Calculated properties

simple hexagonal Si (P6/mmm), started as Cmcm; r2SCAN+D4; refractive index at 193 nm: 0.548; extinction coefficient at 193 nm: 2.886; vs experiment: Si (Fd-3m): refractive index = 3.42 (at 4000 nm)